compound & case & theory & remark & result \\
\hline
polar orthorhombic (Pca21) ZrO2 with La on 6.25% of the cation sites and Cl on 3.12% of the anion sites & stress-free, one quasi-random Zr30La2O62Cl2 cell & PBEsol & not checked against measurements & mean high-frequency relative permittivity 5.54 \\
H-passivated Si(100)-2×1 (one H on every dimer atom) after an uptake of 2.5 HF/nm² & recoil ejection of H from the surface, single recoil event of 3.707 eV, H knocked outward at 0° to the surface normal, starting 0.31 Å below the highest atom, 1 H-Si bond to the substrate, 1.18 nm² supercell at 0 K & r2SCAN molecular dynamics & - & instantaneous restoring force experienced by H at time 2.14 fs 2.97 eV/Å; instantaneous restoring force experienced by H at time 4.96 fs 2.41 eV/Å; instantaneous restoring force experienced by H at time 9.24 fs 0.77 eV/Å; instantaneous restoring force experienced by H at time 15.34 fs 0.31 eV/Å \\
P63mc AlN containing 1.3×10²¹ cm⁻³ of Se_N substitutional defects (2.78% of N sites) & periodic array of neutral dopants, undoped r2SCAN lattice, site symmetry m, no SOC & HSE06 on r2SCAN geometries & not checked against measurements & E_V(doped) − E_V(undoped) with the host cores aligned 0.050 eV; band-unfolding weight of the VBM state 86 %; atom-projected weight of Se at the valence band edge E_V 10 %; VBM spin splitting (minority − majority) 0.013 eV; energy shift of the bottom of the conduction band on doping, with the cores of the host atoms lined up -0.004 eV; spectral weight retained by the conduction band edge 74 % \\
clean Al(111) & surface Al atom (bonded to 9 Al, and to Al of the adsorbate; level with the adsorbate-free surface's top heavy atom; one of 3 alike) beside the adsorbed product of the step AlMe2* → AlMe* + Me* (earlier: AlMe3 monomer dissociates at its bond to Me), at a coverage of 0.91/nm² & PBEsol ΔSCF on r2SCAN+rVV10 geometries & its lab check passed, but had no case like this; the product may have lower forms & Al 2p3/2 BE (vs. E_F, one-point calibration to experiment) 72.50 eV; Al 2p3/2 chemical shift referenced to the substrate's own Al 2p3/2 line -0.14 eV \\